With HSE06, we obtain for the (100) surface of FePt2Ni8 in C2/m (12.3 Å film) (remark: doubtful: the cells may be in different spin or electronic states, so their differences needn't come from the stated change) an average DOS within approximately ±0.2 eV of the Fermi level of 0.234 states/eV per atom, a spin polarization near the Fermi level of 1.68 % and a maximum spin magnetic moment on a single atom of 3.426 Bohr magnetons.
Calculations on TaPt3 in Pmmn with N12 yield a theoretical bandgap of 0.0 eV.
Calculations on La4Ir4ZnPd3 in P2/m with PBEsol yield an average DOS within approximately ±0.4 eV of the Fermi level of 0.633 states/eV per atom, a Voigt–Reuss–Hill shear modulus of 47.22 GPa, a VRH Young's modulus of 128.1 GPa, a maximum phonon frequency at Γ (simulation cell) of 251.4 cm-1, an enthalpy of mixing ΔH_mix from the Imma end members LaIrPd and LaIrZn of -22.97 meV per atom and a ν (Hill average) of 0.357.
With r2SCAN+rVV10, we obtain for the (110) face of Zr2Zn3 in Fdd2 (7.7-Å-thick slab) a surface energy of 2.0 J/m².